Simulation summary

sodium iron trifluoride in Cmcm by r²SCAN+U → formation enthalpy -2.72 eV atom⁻¹
Hf2WO7 in C2221 by PBE → formation enthalpy -2.92 eV atom⁻¹